[r2SCAN meta-GGA] HfGaGe [Cmcm]: CIELAB lightness L* = 77, color coordinate a* = -1, CIELAB b* (+ yellow, − blue) = -4, C* (CIELAB color) = 4
[r²SCAN+rVV10] BaCuNpSe4 [P21/m]: absolute value of the spin moment μ_S at the Np site (SOC included) = 3.11 μ_B
[r²SCAN+rVV10] Rb2AgPSe4 [P-1]: mean Rb Bader volume = 29.1 Å³, mean Ag Bader volume = 23.2 Å³, mean P Bader volume = 15.0 Å³, mean Se Bader volume = 35.8 Å³
[r²SCAN+U] Ba2FeScO6 [Fm-3m]: slope of E_g versus pressure = 40.3 meV/GPa, calculated slope of E_g versus the natural logarithm of volume = -6.05 eV, calculated a_V (lowest direct gap) = -5.49 eV, relative change in magnetic moment per unit volumetric strain, (dM/M)/(dV/V) = 0.89, modulus of hydrostatic compression = 150 GPa
[r2SCAN meta-GGA] Ca3Nd2PuN6 [C2/m]: DOS effective mass m_d* of the conduction band = 5.9 m_e, effective density of states in the conduction band at 300 K = 3.6e+20 cm^-3, energy distance to the next-lowest conduction band with the same spin orientation = 0.05 eV, energy offset to the CBM of the other spin channel = 0.50 eV, m_h = 1.5 m_e, valence band DOS mass = 1.4 m_e
[r²SCAN+rVV10] K4LiPa3Se8 [R-3m]: n(K 3p) per atom summed over filled states = 6.0, band center ε_3p − E_F of occupied K states = -15.07 eV, n(Pa 6d) per atom summed over filled states = 2.4, n(Pa 5f) per atom summed over filled states = 1.8, band center ε_5f − E_F of occupied Pa states = -1.09 eV, n(Se 4p) per atom summed over filled states = 4.7
[r²SCAN+rVV10] Ca3AlAs3 [Cmce]: shortest Al–As bond length = 2.44 angstrom, shortest Ca–As bond length = 2.93 angstrom
[r2SCAN meta-GGA] Ni2Pd [Fd-3m]: Ni 3d contribution to N(E_F) in states per eV per Ni atom = 1.57, Pd 4d contribution to N(E_F) in states per eV per Pd atom = 0.79